Simulation summary

Compound & Case & Theory & Remark & Standard electrode potential relative to the standard hydrogen electrode (SHE) [V] \\
\hline
one-electron reductive loss of H$_{2}$O from aqueous [WO$_{2}$F(OH)(H$_{2}$O)$_{2}$] giving [WOF(OH)$_{3}$]⁻ & - & ωB97M-V/SMD//B3LYP-D4 with no outer waters and a literature proton hydration energy & this method missed its lab check; the method's mean absolute error on like measurements is 0.49 V & -0.42 \\
[Cu(C$_{7}$H$_{4}$O$_{3}$)(H$_{2}$O)$_{4}$](aq) + e⁻ ⇌ [Cu(C$_{7}$H$_{5}$O$_{3}$)(OH)]⁻(aq) + 3 H$_{2}$O & ligand, in any protonation state: salicylate & r2SCAN-D4/SMD//B3LYP-D4 with no outer waters and a literature proton hydration energy & the same calculation in ωB97M-V/SMD missed its lab check; the method's mean absolute error on like measurements is 0.26 V & -0.05 \\